First-principles data

Calculations on tetragonal Cs4Sb2I3Cl9 (P4mm) with HSEsol yield a ΔEf of -1.35 eV atom⁻¹.